Calculated properties

[HSE06+D3(BJ)] H_i near the a-HfO2/1L-WS2 interface, on the a-HfO2 side, 6.0 Å from interface 1, bonds: 1 O at charge +1, 2 Hf at charge -1 (remark: one site in one model; one charge is only metastable; not converged with the cell's size; its depth differs with its charge; this method missed its lab check): CTL (+1/0) referenced to the VBM of single-layer WS2 = 4.70 eV, EC − ε(+1/0) for monolayer WS2 = -2.63 eV, trap energy ET − EV for the +1/0 transition, with respect to the a-HfO2 valence band = 6.00 eV, trap level (+1/0) below EC of a-HfO2 = -0.45 eV, CTL (+1/-1) referenced to the VBM of single-layer WS2 = 2.82 eV, EC − ε(+1/-1) for monolayer WS2 = -0.75 eV